First-principles data

cubic ZrLu3O in Pm-3m was studied in rSCAN, where its formation energy equals -1.16 eV per atom.
tetragonal InTaMg2 in P4/mmm was studied in SOGGA11, where its formation energy equals 0.17 eV per atom.
Within DFT (r2SCAN), SrAlSn3 in I4mm is found to have a formation energy of -0.26 eV per atom.
Within DFT (r2SCAN), La3MgN in P4/mmm is found to have a formation energy of -0.65 eV per atom.
Within hybrid DFT (HSE06), ScRhNiHg in F-43m is found to have a formation energy of -0.53 eV per atom.
tetragonal Zn2BeMgO4 in I-42m was studied in DFT (PBEsol), where its formation energy equals -2.07 eV per atom.
orthorhombic CuNi in Pmma was studied in DFT (PBEsol), where its formation energy equals 0.06 eV per atom.
cubic HgLi2Se in Fm-3m was studied in mBEEF, where its formation energy equals -0.74 eV per atom.
Within vdW-DF-cx, tetragonal Al6Rh4ReMn in I4/mmm (remark: doubtful: it includes the strain energy of another functional's geometry) is found to have a formation energy of -0.73 eV per atom.
monoclinic CdNaCsO2 in C2/m was studied in N12 (remark: doubtful: it includes the strain energy of another functional's geometry), where its formation energy equals -1.06 eV per atom.
Within DFT (PBEsol), ScRhCuAu in Pmmm is found to have a formation energy of -0.63 eV per atom.
Within PET-OMat-S (machine-learned potential), trigonal Ga2YLaGe2 in P-3m1 (remark: doubtful: this method may have relaxed the cell to another structure than the given one) is found to have a formation energy of -0.70 eV per atom.